Formula  System  Functional  Result
gaseous MoSF3  name: trifluorosulfidomolybdenum  ωB97M-V without VV10//ωB97X-D3(BJ)  μ 0.39 D
gaseous LiMe  name: methyllithium  ωB97M-V without VV10//ωB97X-D3(BJ)  μ 5.65 D
gaseous NiF2  -  PBE0-D3(BJ)  dipole moment μ 0.00 D; energy of the highest occupied molecular orbital (HOMO) -9.65 eV; calculated HOMO–LUMO energy gap 5.54 eV; vibrational zero-point energy 10.2 kJ/mol; S⦵ at 298 K 263 J/(mol K)
gaseous AlH2(NEt2)  name: (diethylamido)dihydridoaluminium  ωB97M-V without VV10//ωB97X-D3(BJ)  μ 1.15 D
gaseous PCl2(NEtMe)  -  PBE0-D3(BJ)  electric dipole moment 3.50 D; HOMO eigenvalue -7.39 eV; calculated HOMO-LUMO energy gap 6.61 eV; zero-point correction 302.3 kJ/mol; standard absolute molar entropy, 298 K 411 J/(mol K); harmonic frequency of the mode with the highest IR intensity 467 cm⁻¹
gaseous TeOCl  name: chlorooxotellurium  ωB97M-V without VV10//ωB97X-D3(BJ)  μ 3.33 D
gaseous Rh(thd)(cod)  cod: 1,5-cyclooctadiene, thd: 2,2,6,6-tetramethyl-3,5-heptanedionato  PBE0-D3(BJ)  electric dipole moment 0.44 D; HOMO eigenvalue -5.79 eV; calculated HOMO-LUMO energy gap 4.80 eV; zero-point correction 1225.0 kJ/mol; standard absolute molar entropy, 298 K 659 J/(mol K); harmonic frequency of the mode with the highest IR intensity 1629 cm⁻¹
gaseous W(Si(OSiH3)3)F5  -  ωB97X-D3(BJ)  dipole moment μ 1.45 D